Computed values

HSE06 predicts that Tc replacing Ga in wurtzite gallium(III) nitride (charge +1, spin 1/2, about Cs symmetry, nucleus: Ga with 4 N at 1.93 to 1.99 Å, 3.21 Å from the atom with the most spin, mean of 2 alike) (remark: the isotropic part lacks core polarization) has an A<sub>iso</sub>(⁶⁹Ga) of 70.7 MHz and an anisotropic part (A∥ − a<sub>iso</sub>)/2 of the ⁶⁹Ga hyperfine interaction of 5.34 MHz.